polar orthorhombic (Pca21) Hf0.75Zr0.25O2 with Si on 6.25% of the cation sites, stress-free, one quasi-random Hf23Zr7Si2O64 cell, single domain, axis 1 the long one and 3 along the polarization as counted from fluorite; r²SCAN+rVV10; piezoelectric tensor component e33 at fixed internal coordinates 0.52 C m⁻²; internal-relaxation part of the piezoelectric stress coefficient e33 -2.62 C m⁻²; clamped-ion elastic stiffness C33 461 GPa